Li3PS2Se2 (space group P-42_1m, No. 113), neutral point defect V_S, 32-atom cell, chemical potentials of the pure elements
functional: PBE+D3
remark: doubtful: it includes the strain energy of another functional's geometry
E_form: 1.5 eV